Computed values

| crystal | space group | method | volume [Å³ per atom] |
|---|---|---|---|
| CaSiZr | P4/nmm, #129 | r2SCAN meta-GGA | 24.5 |
| B2BeC2 | I-42d, #122 | DFT (PBE) | 6.3 |